Computed values

Co1 Ga4 Ru2 Sc1 (R-3m) by PET-OMat-S (machine-learned potential) → G_VRH 40.89 GPa, Young's modulus (Voigt–Reuss–Hill average) 111.2 GPa, single-crystal elastic constant C11 221.2 GPa, single-crystal elastic constant C12 127.9 GPa, single-crystal elastic constant C13 104.8 GPa, single-crystal elastic constant C33 136.3 GPa
Pd14 Sn1 Ti1 (P4/mmm), neutral V_Pd (site 5 of 5), 32-atom host supercell, chemical potentials taken from the elemental phases by r²SCAN+D3(BJ)-ATM → formation energy E_f 1.44 eV
Co1 Si2 Ta1 Zr1 (I-4m2) by PBEsol+DMFT → calculated band gap Eg 0.00 eV
LiMoOsAl (F-43m) by r²SCAN → formation enthalpy -0.34 eV/atom
Al4 Au1 Ca1 Ge2 (R-3m), Pb_Al (next to 1 Au and 3 Ge), on 1 of 16 sublattice sites by HSE06 → substitutional energy 1.34 eV
Al1 In6 P5 Sb2 (P1), As_Sb (site 1 of 2), on 1 of 4 sublattice sites by r²SCAN → substitutional energy -0.52 eV
Lu1 Po2 Tl1(11-20) surface (R-3m), 13.2 Å thick layer by EV93 → valence band maximum below the vacuum level 3.85 eV
Ag5 Cu1 (Amm2) by PBEsol → formation enthalpy 0.06 eV/atom